{"compound": "Cd2 Mg1 Se3", "space_group": "P3m1, No. 156", "system": "33% unlike-species pairs, P3m1 ordering", "method": "DFT (LDA)", "calculated E_g [eV]": 0.7}
{"compound": "O6 Pb2 Si1 Zr1", "space_group": "P4mm, No. 99", "method": "DFT-PBEsol", "calculated E_g [eV]": 2.0}